We ran DFT-LDA on Mg2RuIn (P63/mmc) and found that its theoretical energy band gap is 0.00 eV.
We ran HSE06 hybrid DFT on HfCrIr6 (P4/mmm) and found that its theoretical energy band gap is 0.00 eV.
We ran DFT-LDA on tetragonal IrCu (I41/amd, tetragonal) and found that its theoretical energy band gap is 0.00 eV.
When Zr3TaMo8 (R3m) is calculated with HISS, the theoretical energy band gap is 0.00 eV.
When tetragonal Zr3Pd4As4 (I-42m, tetragonal) (with the lattice vectors of Zr3Pd4Sb4) is calculated with HSE06 hybrid DFT, the theoretical energy band gap is 0.78 eV.
We ran r2SCAN meta-GGA on trigonal Sc2TiN3 (P-3m1, trigonal) (with the lattice vectors of Sc2HfN3) and found that its theoretical energy band gap is 0.00 eV.
We ran mBEEF on trigonal HfVSn2S8 (P3m1, trigonal) and found that its theoretical energy band gap is 0.00 eV.
When trigonal Ge2Sn4Se5Te (P3m1, trigonal) is calculated with r2SCAN meta-GGA, the theoretical energy band gap is 0.39 eV.
We ran r2SCAN+D3(BJ) on C2HgN2Se2 (Cmce) and found that its theoretical energy band gap is 0.00 eV.
We ran r2SCAN meta-GGA on rhombohedral Cd6ZnS2Se5 (R3m, rhombohedral) (under biaxial strain of -2.4% in the (0001) plane) and found that its theoretical energy band gap is 1.03 eV.
When monoclinic C6H3Br3 (C2/c, monoclinic) is calculated with M06-2X, the theoretical energy band gap is 6.75 eV.
We ran HSE06 hybrid DFT on monoclinic Ga2S3 (Cc) (+2.4% biaxial strain in the (001) plane) and found that its theoretical energy band gap is 2.95 eV. In experiments on unstrained Ga2S3 (Cc), the band gap is 2.8 eV.